Calculated properties

r²SCAN predicts that carbon substituting for oxygen adjacent to aluminum substituting for zirconium in ordered Hf0.5Zr0.5O2 (Pc) (polar orthorhombic phase, Hf and Zr in alternate (001) planes, charge +3, at a 3-fold site of O, C1 symmetry, atom: the defect's Al, with 4 O, 1 C, 1 Hf and 1 Zr as neighbours) has a largest eigenvalue of the on-site force-constant matrix (all other atoms held fixed) of 30.3 eV/Å², a middle eigenvalue of the on-site force-constant matrix with all other atoms held fixed of 24.3 eV/Å² and a lowest eigenvalue of the single-atom Hessian (all other atoms frozen) of 13.8 eV/Å².